Computed values

AgCa₃Zn₃ (space group C2/m) / r2SCAN / bulk elastic modulus 42 GPa
BaCu₂Se₄Zr (space group I222) / r²SCAN+rVV10 / electron effective mass along a 0.48 mₑ / c-axis electron effective mass 0.67 mₑ / electron effective mass along the b axis 0.88 mₑ